Calculated properties

ωB97M-V/SMD//B3LYP-D4 run on the intermediate in the aqueous cleavage of the Ga-P bond of Ga(OH)2(H2O)-PH2 (a cluster model of GaP) by acid hydrolysis with H3O⁺, 4 further explicit waters, etchant at 1 mol/L, hydrolysis; at this point: with the bond whole and no new group other than water on the metal finished: Ga-P Wiberg bond order (bond to the leaving group) = 0.50, intrinsic atomic orbital charge on the leaving P = 0.25 e